formula; space group; functional; result
AlWO₄; Cmmm; r2SCAN+U; "rms displacement along one axis at 298 K (Al) 0.061 Å; rms displacement along one axis at 298 K (W) 0.055 Å; rms displacement along one axis at 298 K (O) 0.067 Å"
LiGe₂N₃; Cmc2₁; r2SCAN meta-GGA; "rms displacement along one axis at 298 K (Li) 0.100 Å; rms displacement along one axis at 298 K (Ge) 0.055 Å; rms displacement along one axis at 298 K (N) 0.068 Å"
Ba₂As₂O₅; P2₁/c; r2SCAN meta-GGA; "rms displacement along one axis at 298 K (Ba) 0.105 Å; rms displacement along one axis at 298 K (As) 0.100 Å; rms displacement along one axis at 298 K (O) 0.130 Å"
Ho₃CuSiS₇; P6₃; r2SCAN meta-GGA; "rms displacement along one axis at 298 K (Ho) 0.086 Å; rms displacement along one axis at 298 K (Cu) 0.103 Å; rms displacement along one axis at 298 K (Si) 0.078 Å; rms displacement along one axis at 298 K (S) 0.085 Å"
EuFeTeO₆; P3̄1c; r2SCAN+U; "rms displacement along one axis at 298 K (Eu) 0.074 Å; rms displacement along one axis at 298 K (Fe) 0.072 Å; rms displacement along one axis at 298 K (Te) 0.060 Å; rms displacement along one axis at 298 K (O) 0.085 Å"
SrLa₃V₄O₁₆; P4̄m2; r2SCAN meta-GGA; "rms displacement along one axis at 298 K (Sr) 0.090 Å; rms displacement along one axis at 298 K (La) 0.083 Å; rms displacement along one axis at 298 K (V) 0.082 Å; rms displacement along one axis at 298 K (O) 0.112 Å"
Ba₃InRhO₆; R3̄c; r2SCAN meta-GGA; "rms displacement along one axis at 298 K (Ba) 0.079 Å; rms displacement along one axis at 298 K (In) 0.069 Å; rms displacement along one axis at 298 K (Rh) 0.060 Å; rms displacement along one axis at 298 K (O) 0.085 Å"
CsCl-type VFe; -; r2SCAN meta-GGA; "rms displacement along one axis at 298 K (V) 0.064 Å; rms displacement along one axis at 298 K (Fe) 0.070 Å"
Sr₃SmRhO₆; R3̄c; r2SCAN meta-GGA; "rms displacement along one axis at 298 K (Sr) 0.076 Å; rms displacement along one axis at 298 K (Sm) 0.064 Å; rms displacement along one axis at 298 K (Rh) 0.056 Å; rms displacement along one axis at 298 K (O) 0.083 Å"
Gd₄GeO₈; Pnma; r2SCAN meta-GGA; "rms displacement along one axis at 298 K (Gd) 0.071 Å; rms displacement along one axis at 298 K (Ge) 0.069 Å; rms displacement along one axis at 298 K (O) 0.091 Å"
Rh₂Sn; Pnma; r2SCAN meta-GGA; "rms displacement along one axis at 298 K (Rh) 0.075 Å; rms displacement along one axis at 298 K (Sn) 0.072 Å"
SrCa2F6; I4/mmm; r2SCAN meta-GGA; "rms displacement along one axis at 298 K (Sr) 0.078 Å; rms displacement along one axis at 298 K (Ca) 0.082 Å; rms displacement along one axis at 298 K (F) 0.098 Å"
Sr₃AgSbO₆; R3̄c; r2SCAN meta-GGA; "rms displacement along one axis at 298 K (Ag) 0.131 Å; rms displacement along one axis at 298 K (Sr) 0.083 Å; rms displacement along one axis at 298 K (Sb) 0.061 Å; rms displacement along one axis at 298 K (O) 0.091 Å"
NiPt₃; P4/mmm; r2SCAN meta-GGA; "rms displacement along one axis at 298 K (Ni) 0.071 Å; rms displacement along one axis at 298 K (Pt) 0.065 Å"
Na2Fe2OSe2; I4/mmm; r2SCAN meta-GGA; "rms displacement along one axis at 298 K (Na) 0.124 Å; rms displacement along one axis at 298 K (Fe) 0.103 Å; rms displacement along one axis at 298 K (O) 0.093 Å; rms displacement along one axis at 298 K (Se) 0.093 Å"
Sc₂TiO₅; Cmc2₁; r2SCAN meta-GGA; "rms displacement along one axis at 298 K (Sc) 0.063 Å; rms displacement along one axis at 298 K (Ti) 0.064 Å; rms displacement along one axis at 298 K (O) 0.080 Å"